According to hybrid DFT (HSE06), monoclinic Cr3 Pb3 S1 Te5 (space group Cm) has a highest spin magnetic moment among all atomic sites of 3.847 μ_B. According to DFT (r2SCAN), monoclinic Nb1 O8 Sc1 Ta1 Y1 (space group P2) (uniaxially strained by +3% along [100]) has a calculated band gap of 4.0 eV. According to hybrid DFT (HSE06), Cd2Zn8Se3STe6 (space group Pm) has a calculated band gap of 1.0 eV. According to PET-OMat-S (machine-learned potential), hexagonal Mo1 N5 W4 (space group P-6m2) has a bulk modulus of 359 GPa. At the DFT (r2SCAN) level, rhombohedral BiFeO3 (space group R3c) (sheared by +2.25% between the [1-100] and [0001] axes) shows a highest spin magnetic moment among all atomic sites of 3.955 μ_B, a strain energy Es of 0.715 meV/atom and a τ_shear of 0.791 GPa. When unstrained BiFeO3 (R3c) is measured, the ordered moment is 3.75 μB (for Fe). At the EAM (force field) level, tetragonal Au8 Ni1 (space group I4/mmm) (+2% strain along [100], no Poisson relaxation) shows a strain energy Es of 4.205 meV/atom and a uniaxial stress (tension positive) of 3.952 GPa. According to DFT (PBEsol), thortveitite-type In2Ge2O7 (space group C2/m) has a calculated band gap of 2.0 eV. Experimentally, In2Ge2O7 (C2/m) has a band gap of 4.43 eV. At the DFT (r2SCAN) level, tetragonal Mn1 Ni2 Sb1 (space group P4/mmm) (keeping the MnNi2As lattice) shows a density of electronic states g(E) within roughly 0.4 eV on either side of the Fermi level of 0.523 states/eV per atom and a highest spin magnetic moment among all atomic sites of 3.382 μ_B.